Calculated properties

## C$_7$Nb$_{10}$ (131) (space group C2/m)
LDA results
E$_{surf}$: 2.78 J m-2

## Y2Co5B4 (space group Fmmm), (133) surface
r2SCAN results
E$_{surf}$: 2.27 J m-2

## CCrV$_3$ (010) (space group C2/m), no spin
r2SCAN results
E$_{surf}$: 2.90 J m-2

## BaTe$_3$Zr (102) (space group Pnma)
r2SCAN+rVV10 results
E$_{surf}$: 0.48 J m-2

## MgRu2Sb (space group Fm-3m), (331) surface
PBEsol results
E$_{surf}$: 1.99 J m-2

## O$_7$Ru$_2$Y$_2$ pyrochlore (210)
r2SCAN results
remark: may be polar
E$_{surf}$: 1.83 J m-2

## MgZn2-type Ni$_2$U (11$\bar{2}$0)
r2SCAN results
E$_{surf}$: 2.03 J m-2

## AsCHf$_2$ (10$\bar{1}$0) (space group P6$_3$/mmc)
r2SCAN results
E$_{surf}$: 1.52 J m-2